First-principles data

Calculations on the reaction Si-CH3 + HF → Si-F + CH4 of one molecule with one Si-CH3 bond in hydrogenated amorphous silicon carbonitride (SiCN:H) with 39% H (modelled as Si36N22C28H54) (at one 1.87 Å bond picked for a low transition state, with the attacked Si bonded to 2 N and 2 C, and the leaving C to 3 H and 1 Si at angles of 110°, 111° and 113° to the bond) with transition-state theory on r2SCAN+rVV10 (remark: not checked against measurements; the glass is a bond-switching model; other bonds change too; no tunnelling or back reaction) yield a log₁₀(k0/s⁻¹) at 25 °C, with the zero-point term absorbed into the prefactor k0 of 12.9, a log10 of the rate constant in s⁻¹ from the pre-reaction complex at 400 °C of -0.9, a lg r at 400 °C (reaction frequency r per bond in s⁻¹, gas uptake equilibrated at 1 bar) of -2.5, a log₁₀(k0/s⁻¹) at 400 °C, with the zero-point term absorbed into the prefactor k0 of 12.4, a log10 of the rate constant in s⁻¹ from the pre-reaction complex at 900 °C of 4.6 and a lg r at 900 °C (reaction frequency r per bond in s⁻¹, gas uptake equilibrated at 1 bar) of 0.8.